DFT results

At the binary-encounter-Bethe (BEB) theory on Hartree-Fock orbitals with an ωB97M-V threshold level, gaseous SeH(vinyl) (name: hydrido(vinyl)selenium) (remark: not checked against measurements) shows a total electron-impact ionization cross section at 70 eV of 9.31 Å², a total electron-impact ionization cross section at 100 eV of 8.81 Å², a total electron-impact ionization cross section at 200 eV of 6.71 Å², a total electron-impact ionization cross section at 500 eV of 3.81 Å² and a total electron-impact ionization cross section at 1000 eV of 2.28 Å². According to r2SCAN+rVV10, a freestanding (001)-oriented antipolar Pbca HfO2 thin film with a thickness of 6 cation layers (planes indexed using lattice constants 10.0, 5.2, 5.0 Å, after adsorption of 5 H2O on each face of the 52 Å² cell) (remark: not checked against measurements) has a tensile surface stress along the 5.21 Å in-plane lattice vector (compression negative) of -0.94 N/m, a surface stress f⊥ (perpendicular to the 5.21 Å cell edge, positive for tension) of 0.45 N/m and a magnitude of the surface stress fxy (x along the 5.21 Å cell edge) of 0.57 N/m. According to ωB97M-V//ωB97X-D3(BJ), gas-phase elimination of atomic bromine from POBr3⁺ yielding POBr2⁺ (remark: not checked against measurements) has a dissociation energy D_0 of 0.80 eV. At the transition-state theory on ωB97M-V//PBE0-D3(BJ) level, the gas-phase reaction ZnCl2 + H2S → ZnCl(SH) + HCl (remark: not checked against measurements; the barrier from the reactants' complex may be much higher) shows a decadic logarithm of the rate per molecule (s⁻¹) at T = 200 °C with 100 Pa of the co-reactant of -0.4, a decadic logarithm of the rate per molecule (s⁻¹) at T = 300 °C with 100 Pa of the co-reactant of 0.4 and a decadic logarithm of the rate per molecule (s⁻¹) at T = 400 °C with 100 Pa of the co-reactant of 0.9. At the r2SCAN+rVV10 level, HCOOH adsorbed on bare β-Mo2N(001) (coverage 0.69 per nm², intact) (remark: the surface is metastable, as it has a lower form) shows a total Bader charge summed over the adsorbate atoms, net of nuclear charge of -1.02 e and a ΔWF on adsorption of -0.10 eV. According to ωB97M-V//r2SCAN+rVV10, trimethylsiloxy-functionalized α-cristobalite SiO2(101) (2.4 OSiMe3 and 2.4 OH per nm²) with adsorbed XeF2 (coverage 0.61 per nm², reacted: split into Xe (unbound), F (on Si) and CH3F (with CH3 from the surface, unbound), 2 Xe-F bonds opened) (remark: not checked against measurements; one of several forms of this termination; other products may be lower) has an energy of reactive adsorption from the gas phase, negative for exothermic adsorption of -5.82 eV. At the ωB97M-V//ωB97X-D3(BJ) level, the fragmentation of TiF into titanium and fluorine atoms in the vapor phase (remark: not checked against measurements; a ground state's spin is unsure) shows a 0 K bond dissociation energy of 5.74 eV. At the r2SCAN+rVV10 level, an originally bare rutile-type TiO2(110) slab with 1.7 O nm⁻² removed and 2 Cl added in place of each (1.15 nm² surface cell) (remark: a rebuilt layer, which a real surface needn't reach; from a provisional projection; sensitive to the slab's thickness) shows a mean ICOHP in the starting surface of the titanium–oxygen back bonds that remain intact, surface Ti subsequently bonded to 1 added Cl of -4.03 eV and a mean ICOHP per intact Ti–O back bond in the modified surface, surface Ti carrying 1 added Cl of -4.26 eV. At the r2SCAN ΔSCF on HSE06 geometries level, a Si atom (bonded to 1 H at 1.50 Å and 4 O at 1.68 to 1.76 Å; bonded to the added H; 3.2 Å into the amorphous SiO2 from the interface) at interstitial H (charge -1; 4.5 Å into the amorphous SiO2 from the interface) in a stack of SiO2/Si(001) (model 3) (remark: atoms' shifts narrowly missed their lab check; one small model of the interface; the frozen core made Si's shifts 12% too large in test molecules) shows a Si 2p core-level shift relative to the same atom in the defect-free structure of -2.11 eV. According to r2SCAN+rVV10, bis(cyclopentadienyl)ruthenium adsorbed on a full inhibitor layer of aniline (bound by aniline → C6H6N* + ½ H2; 4.5 per nm²) on bare TiN(100) (1.78 nm² cell) (remark: not checked against measurements; its electronic state is in doubt) has an E_ads of the molecule (negative = bound) of -0.56 eV. At the HSE06 level, substrate-free 1L 2H-WSe2 with one K adatom (remark: such sites, shapes and spins missed their lab check) shows a net spin magnetic moment (q = +1) of 0.0 Bohr magnetons, a nearest-neighbor K–Se distance in charge state +1 of 3.35 Å, a h_K above the outer atomic plane (q = +1) of 2.74 Å, a q_Bader(K), charge state +1 of 0.92 e, a net spin magnetic moment (q = -1) of 0.0 Bohr magnetons and a nearest-neighbor K–Se distance in charge state -1 of 3.16 Å. At the B2GP-PLYP-D3(BJ)//ωB97X-D3(BJ) level, the gas-phase ion-pair formation e⁻ + acac → CH3CCHC(O)CH3⁺ + O⁻ + e⁻ (parent molecule: the neutral radical of the acetylacetonato ligand) (remark: not checked against measurements) shows a thermodynamic threshold (T = 0 K) of 11.40 eV. According to PBE0-D3(BJ), the gas-phase reaction Ru(PhEt)(C4H6) → Ru(PhEt) + butadiene (C4H6: butadiene, PhEt: ethylbenzene) (remark: not checked against measurements) has a bond dissociation enthalpy (BDE) at 298 K of 347.7 kJ mol⁻¹ and a reaction entropy change at 298 K, 1 bar of 216 J/(mol K). At the r2SCAN on HSE06 geometries level, a complex of the Zn vacancy and a Mg-on-Zn substitution (V_Zn–Mg_Zn) in monoclinic InGaZnO4 (indium gallium zinc oxide) (P2/m, No. 10) (Ga and Zn ordered in rows, charge -1, spin 1/2, about C1 symmetry, nucleus: O with 1 Ga at 1.89 Å and 1 Zn at 1.99 Å, with the most spin) (remark: this charge is never the stable one; in a test radical the isotropic part was over 25% off the all-electron value) shows an isotropic part of the ¹⁷O hyperfine tensor of -90.6 MHz and a ¹⁷O dipolar hyperfine coupling T (A∥ = a_iso + 2T) of -113 MHz. According to r2SCAN, Te at the Σ5 symmetric tilt grain boundary on the (210) plane with [001] tilt axis in fcc Cu (X_Cu substitutional at the GB, distance to GB plane 2.6 Å, one X atom per 0.86 nm²) (remark: this method missed its lab check) has an energy of the segregated solute minus that of the solute on a substitutional site in bulk Cu of -0.19 eV. According to ωB97M-V/C-PCM//B3LYP-D4 with no outer waters and a literature proton hydration energy, the binding of C2F3O2⁻ to [TaO(OH)3(H2O)2] in water with uptake of one H⁺ to form [Ta(C2F3O2)(OH)4(H2O)] and H2O (ligand, in any protonation state: trifluoroacetate) (remark: not checked against measurements, and ωB97M-V/SMD's mean absolute error on binding constants is 8.1 log units) has a log K value for the reaction at 25 °C of 7.7.